DFT results

When cubic Si [Fd-3m] (under (111)[11-2] shear, all other stress components relaxed) is calculated with r2SCAN (remark: on a k-mesh that may miss the band edges), the calculated E_g at 0% strain in shear is 0.80 eV, the calculated E_g at 1.4% strain in shear is 0.66 eV, the calculated E_g at 3.5% strain in shear is 0.46 eV, the calculated E_g at 7% strain in shear is 0.11 eV, the calculated E_g at 10.5% strain in shear is 0.00 eV and the calculated E_g at 14% strain in shear is 0.00 eV.
When cleavage on the (211) plane of MgO [Fm-3m] (cut between atomic planes 0.86 Å apart, with Mg and O outermost on both sides) is calculated with r2SCAN (remark: on a k-mesh that may miss the band edges), the calculated band gap at a rigid opening of 0.15 Å is 5.53 eV, the calculated band gap at a rigid opening of 0.3 Å is 5.10 eV, the calculated band gap at a rigid opening of 0.45 Å is 4.56 eV, the calculated band gap at a rigid opening of 0.6 Å is 3.99 eV, the calculated band gap at a rigid opening of 0.71 Å is 3.56 eV and the calculated band gap at a rigid opening of 0.8 Å is 3.21 eV.
We ran HSE06 on r²SCAN geometries on an ordered substitutional alloy with Ga occupying 1/4 of the Al sites in AlN [P6_3mc] (wurtzite phase, neutral P3m1 Al3GaN4 cell with complete (0001) layers of Ga, sheared on the (10-10) plane in the [-12-10] direction, remaining stresses relaxed to zero) (remark: on a coarse k-mesh that may miss the band edges) and found that its energy gap E_g at the strain where the r2SCAN stress is largest (top of the filled states to bottom of the empty states, vanishing if the solute adds free electrons or holes) is 3.91 eV.
We ran HSE06 on r²SCAN geometries on tetragonal BaTiO3 [P4mm] (tetragonal perovskite structure, in tension along [001], other stresses relaxed) (remark: in r2SCAN the structure is unstable, or nearly so, even before it's strained; the structure may change to another form before the highest stress; on a coarse k-mesh that may miss the band edges) and found that its E_g at σ_max(r2SCAN) is 2.62 eV.
We ran HSE06 on r²SCAN+rVV10 geometries on hexagonal MoS2 [P6_3/mmc] (2H, uniaxial tensile stress along [2-1-10]) (remark: the structure may change to another form before the highest stress; on a coarse k-mesh that may miss the band edges) and found that its band gap (at r2SCAN+rVV10's highest stress) is 0.46 eV.
When hexagonal GaN [P6_3mc] (wurtzite, uniaxial compression along [2-1-10], all other stress components relaxed) is calculated with r2SCAN (remark: on a k-mesh that may miss the band edges; past the first instability in r2SCAN), the calculated band gap at 26.8% compressive strain is 0.00 eV and the calculated band gap at 27.4% compressive strain is 0.00 eV.
When cubic GaAs [F-43m] (under (001)[100] shear, all other stress components relaxed) is calculated with HSE06 on r²SCAN geometries (remark: on a coarse k-mesh that may miss the band edges), the E_g at σ_max(r2SCAN) is 0.00 eV.
When cubic C [Fd-3m] (relaxed [111] tensile loading at a fixed hydrostatic pressure of −2 GPa, stress and strain measured from equilibrium at that pressure) is calculated with HSE06 on r²SCAN geometries (remark: on a coarse k-mesh that may miss the band edges), the E_g at σ_max(r2SCAN) is 1.95 eV.
We ran HSE06 on r²SCAN geometries on SiC [P63mc] (4H polytype, in uniaxial strain normal to (0001), lateral lattice held) (remark: on a coarse k-mesh that may miss the band edges) and found that its E_g at σ_max(r2SCAN) is 2.60 eV.
We ran r2SCAN on a free-standing 0.75 nm diameter [111] nanowire of CoSi [P213] (32 atoms per repeat, as Co16Si16) (remark: partly reconstructed from the ideal cut; a lower magnetic state may have been missed; magnetic here, unlike the bulk, perhaps spuriously) and found that its calculated band gap is 0.07 eV.
We ran r2SCAN on cubic BN [F-43m] (under (111)[1-10] shear, all other stress components relaxed) (remark: on a k-mesh that may miss the band edges) and found that its calculated E_g at 0% strain in shear is 4.98 eV, its calculated E_g at 1.4% strain in shear is 4.80 eV, its calculated E_g at 3.5% strain in shear is 4.52 eV, its calculated E_g at 7% strain in shear is 4.05 eV, its calculated E_g at 10.5% strain in shear is 3.57 eV and its calculated E_g at 14% strain in shear is 3.10 eV.